Q: What does DFT-PBEsol give for rhombohedral Li₃Ga₂ (space group R3̄m)?
A: The basal-plane ρ_e-ph at 300 K is 10.51 uOhm cm, the c-axis ρ_e-ph at 300 K is 14.64 uOhm cm, the λ_ep is 0.343 and the electronic MFP λ_e (T = 300 K) is 13.37 nm.

Task: estimate the DFT-r2SCAN result for cubic CuWMoAl (space group F4̄3m).
Answer: C44 106.7 GPa, orientationally averaged unscreened plasma frequency 5.419 eV, ρ × λ (directional average) 10.08 10⁻¹⁶ Ω m² and ν (Hill average) 0.382